{"formula": "trigonal InGa₂Sb₂Bi", "sg": "P3m1", "xc": "PET-OMAD-S (machine-learned potential)", "elastic constant C44 [GPa]": 18.64}
{"formula": "rhombohedral ScSbSeTe₂", "sg": "R3m", "case": "two-dimensional crystal, 2-layer stack", "xc": "DFT (LDA)", "remark": "doubtful", "electron affinity [eV]": 3.54}
{"formula": "orthorhombic titanium platinum silicide TiPtSi₂ (100)", "sg": "Pmn2₁", "case": "d_slab = 6.1 Å", "xc": "DFT (PBE)", "surface energy [J/m2]": 1.07}
{"formula": "TiCoCu2", "sg": "Pmmm", "case": "(110) surface, 6.5 Å film", "xc": "DFT (PBE)", "mean distance to the nearest neighbour [Å]": 2.411, "distance between the film's outermost nuclei [Å]": 4.545, "shortest distance between two atoms [Å]": 2.376}